SevenNet-l3i5 (machine-learned potential) gives a (112̄0)-oriented Pt1 Ru1 surface (P6̄m2) (8.2 Å film) a surface energy of 1.69 J/m2.

HSE06 hybrid DFT gives a (110)-oriented Br2 Fr5 I3 surface (C2/m) (15.2 Å film) a surface energy of 0.17 J/m2.

r2SCAN+rVV10+SOC gives Cl incorporated on the I sublattice (Cl_I) in Cs2 I6 Th1 (P3̄m1) (1 in 18) (remark: doubtful: it includes the strain energy of another functional's geometry) a substitution energy of -0.87 eV.

OFR2 predicts that a 2D sheet of indium monosulfide (R3̄m) (2 layers) has an ionization energy of 6.02 eV.

r2SCAN meta-GGA predicts that a neutral Pd vacancy in SrMgPdSi2 (I-4m2) (25-atom cell) has a mean outward shift of the defect site's first shell of neighbours of 0.185 Å and a largest shift of a host atom of 0.200 Å.

DFT (PBEsol) predicts that a neutral Ag vacancy (V_Ag) (site 3 of 3) in Ag5 Pd2 (C2/m) (28-atom cell) has a density of states within about 0.4 eV of the Fermi level of 0.290 states/eV per atom.

GFN1-xTB (tight binding) gives Mg substituting for Nb in 2H-NbS2 (P63/mmc) (1 in 8) (remark: doubtful: it relaxed to a cell whose proportions differ from the given one's by over 8%) a density of states within about 0.4 eV of the Fermi level of 0.924 states/eV per atom.

N12 gives O8 Sn3 Sr2 (C2/m) (remark: doubtful) a hole mass (harmonic mean over directions) of 5.666 m_e.

r2SCAN meta-GGA gives the (311) surface of W (Pm-3n) (4.4 Å film) a surface energy of 3.68 J/m2. Experimentally, W (Im-3m) has a mean surface energy of 2.9 J/m² (crystal-vapour).

MACE-MPA-0 (machine-learned potential) predicts that Al8 Ir1 Ni2 Rh4 Ru1 (Imm2) has a volume of 13.3 Å³/atom.

HSE06 hybrid DFT gives a (100)-oriented As5 B1 Ga2 In2 surface (I4̄m2) (7.9 Å film) an ionization energy of 4.87 eV.

r2SCAN meta-GGA predicts that a neutral O vacancy (V_O) (4-fold site) in Co1 Cu1 Mg1 O4 (Imma) (28-atom cell) has a net spin moment of the cell of 8 μB and a largest spin moment on one atom of 1.513 μB.

DFT (PBEsol) predicts that a thin film exposing the (010) face of ferrous pyrophosphate (about 12 Å thick, with Cr for the outermost Fe) has a largest spin moment on one atom of 3.429 μB.

DFT (PBEsol) predicts that Al3 As2 P1 (I4̄m2) has a calculated widest gap near the Fermi level of 1.332 eV and a calculated gap between filled and empty levels of 1.332 eV.

r2SCAN meta-GGA predicts that a neutral Ge vacancy (V_Ge) (5-fold site) in Ge3 La2 Sn1 Zn4 (P4̄m2) (30-atom cell) has a density of states within about 0.4 eV of the Fermi level of 0.276 states/eV per atom.

MS-B86bl gives HfTe4 (C2/c) a density of states within about 0.4 eV of the Fermi level of 0.255 states/eV per atom.

r2SCAN meta-GGA gives Na4 S3 Se1 Sr2 (Cm) a formation energy of -1.73 eV/atom.

BEEF-vdW gives a neutral N self-interstitial (Nᵢ) in Ca2 Hf1 N4 Ta1 (P2/m) (32-atom cell) a density of states within about 0.4 eV of the Fermi level of 0.200 states/eV per atom.

HSE06 hybrid DFT predicts that C4 Cr1 Mo4 Ta1 (P2/m) has a calculated band gap of 0.00 eV.

DFT (PBEsol) gives Bi2 Ir2 S1 Te1 (P2₁) a volume of 21.3 Å³/atom.

PET-OMat-S (machine-learned potential) predicts that neutral Ar at an interstitial site (Arᵢ) in Cu4 Pd1 Sb3 Sr2 (P4̄m2) (30-atom cell, from the pure elements) has a formation energy of 3.62 eV.

r2SCAN meta-GGA gives N incorporated on the O sublattice (N_O) (3-fold site) in Br2 Ca1 H2 O2 Pb1 (Cm) (1 in 8) (remark: doubtful: the result may have an error that comes from the set-up or the analysis) a largest spin moment on one atom of 0.229 μB.

HSE06 hybrid DFT predicts that Pd incorporated on the Cu sublattice (Pd_Cu) in Co2 Cu3 Ti3 (P6̄2m) (1 in 9) has a substitution energy of -1.15 eV.

vdW-DF-cx predicts that the (001) surface of Ag4Cu3 (C2/m) (22.6 Å film) has a calculated band gap of 0.00 eV.